DFT results

* tetragonal Ni$_3$Al$_2$ (No. 123), +2.25% biaxial strain in (001), no Poisson relaxation: PBE DOS near E$_F$ (about ±0.2 eV) 0.704 states/eV per atom, spin polarisation near the Fermi level -13.09 %
* cubic Mo$_3$Os (No. 223), in the Nb$_3$Os lattice: TPSS DOS near E$_F$ (about ±0.2 eV) 1.211 states/eV per atom
* orthorhombic Fe$_2$CoPd$_2$Ni (No. 38), +1.5% strain applied along the [010] axis: PBE DOS near E$_F$ (about ±0.2 eV) 0.819 states/eV per atom, spin polarisation near the Fermi level -66.60 %, largest on-site spin moment 2.961 μ_B, E(ε) − E(0) 1.071 meV/atom, uniaxial stress (tension positive) 1.780 GPa
* orthorhombic ordered PdIn$_{0.5}$Al$_{1.5}$ (No. 42), (100) in-plane biaxial strain of -2%: PBEsol DOS near E$_F$ (about ±0.2 eV) 0.392 states/eV per atom, mean in-plane stress σ$_∥$ (positive = tensile) -2.906 GPa
* trigonal Ga$_3$NPAs (No. 156): RPBE DOS near E$_F$ (about ±0.2 eV) 0.092 states/eV per atom
* rock-salt HfN (Fm-3m), +2.4% biaxial strain in the (001) plane: TPSS DOS near E$_F$ (about ±0.2 eV) 0.306 states/eV per atom, average electron speed at the Fermi level 10.64 10⁵ m/s
* MoReSe$_4$, 2D sheet, uniaxially strained in-plane by -1.6%, normal to a shortest lattice vector: PBEsol DOS near E$_F$ (about ±0.2 eV) 0.485 states/eV per atom
* hexagonal ordered Hf$_{0.5}$Zr$_{0.5}$N (No. 187): PBEsol DOS near E$_F$ (about ±0.2 eV) 0.260 states/eV per atom, average electron speed at the Fermi level 4.789 10⁵ m/s
* In2CO (P4/mmm), -1% biaxial strain in the (001) plane: PBE+D4 (remark: doubtful) DOS near E$_F$ (about ±0.2 eV) 0.158 states/eV per atom
* tetragonal ZrTl (No. 129), in the ZrAg lattice: rev-vdW-DF2 DOS near E$_F$ (about ±0.2 eV) 1.075 states/eV per atom, average electron speed at the Fermi level 3.115 10⁵ m/s
* monoclinic AgIn (No. 12), (001) in-plane biaxial strain of -1.5%: PBEsol DOS near E$_F$ (about ±0.2 eV) 0.311 states/eV per atom, average electron speed at the Fermi level 11.74 10⁵ m/s, mean in-plane stress σ$_∥$ (positive = tensile) -1.649 GPa
* CsCl-type ZnAg: PBEsol DOS near E$_F$ (about ±0.2 eV) 0.240 states/eV per atom, average electron speed at the Fermi level 14.16 10⁵ m/s
* Zr2Zn (I4/mmm): PBE DOS near E$_F$ (about ±0.2 eV) 1.082 states/eV per atom, average electron speed at the Fermi level 3.311 10⁵ m/s
* trigonal Ga$_3$PAsSb (No. 156), in the Al$_3$PAsSb lattice: PBE DOS near E$_F$ (about ±0.2 eV) 0.024 states/eV per atom
* GeSSe (P3m1): r²SCAN DOS near E$_F$ (about ±0.2 eV) 0.157 states/eV per atom
* orthorhombic CoAgSi$_2$ (No. 31), in the CoAgGe$_2$ lattice: PBEsol DOS near E$_F$ (about ±0.2 eV) 0.424 states/eV per atom
* Cs2CdPbH6 (Fm-3m): PBEsol DOS near E$_F$ (about ±0.2 eV) 0.107 states/eV per atom, VRH shear modulus G 20.80 GPa, polycrystalline Young's modulus (Hill) 51.35 GPa, C$_{11}$ 56.49 GPa, C$_{12}$ 20.13 GPa, C$_{44}$ 22.75 GPa
* Fe2C (Pnnm): WC DOS near E$_F$ (about ±0.2 eV) 0.816 states/eV per atom, spin polarisation near the Fermi level -51.43 %, largest on-site spin moment 1.561 μ_B
* Nb$_2$CAs MAX phase (No. 194), (0001) in-plane biaxial strain of +0.75%: r²SCAN DOS near E$_F$ (about ±0.2 eV) 0.317 states/eV per atom, E(ε) − E(0) 1.625 meV/atom, mean in-plane stress σ$_∥$ (positive = tensile) 2.607 GPa
* HfNbO4 (P-4m2), +2.4% uniaxial strain along [001]: PBEsol DOS near E$_F$ (about ±0.2 eV) 0.649 states/eV per atom, E(ε) − E(0) 4.936 meV/atom, uniaxial stress (tension positive) 6.495 GPa
* monoclinic CuCrWS$_4$ (No. 10): PBEsol DOS near E$_F$ (about ±0.2 eV) 0.360 states/eV per atom, spin polarisation near the Fermi level -18.08 %, largest on-site spin moment 2.094 μ_B
* rhombohedral CaRuN$_2$ (No. 160), in the PbRuN$_2$ lattice: PBE DOS near E$_F$ (about ±0.2 eV) 0.363 states/eV per atom, average electron speed at the Fermi level 2.373 10⁵ m/s
* orthorhombic RhPtO$_4$ (No. 65): LDA (remark: doubtful: the average over energy may be far from the value at the Fermi level itself, and can even change the other way) DOS near E$_F$ (about ±0.2 eV) 0.668 states/eV per atom
* TiMo (Cmmm), +1% uniaxial strain along [010], other dimensions held: PBE DOS near E$_F$ (about ±0.2 eV) 1.212 states/eV per atom, average electron speed at the Fermi level 4.367 10⁵ m/s, E(ε) − E(0) 0.900 meV/atom, uniaxial stress (tension positive) 2.493 GPa